DFT results

Task: estimate the PET-OMat-S (machine-learned potential) result for hexagonal Y2NiGe3 (P6/mmm, #191) ((11-20) biaxial strain, ε = -3%).
Answer: E(ε) − E(0) 20.48 meV per atom and average in-plane normal stress (+ tensile, − compressive) -5.750 GPa

Task: estimate the HSE06+D3(BJ) result for InTe2 (Cmcm).
Answer: formation energy from the elements -0.26 eV/atom

Task: estimate the BEEF-vdW result for orthorhombic In2B2As3P (Fmm2, #42).
Answer: density of states N(E) averaged over approximately E_F ± 0.2 eV 0.024 states/eV per atom

Task: estimate the MACE-MPA-0 (machine-learned potential) result for tetragonal Mn2NiGaN (P4/mmm, #123).
Answer: compression modulus 140 GPa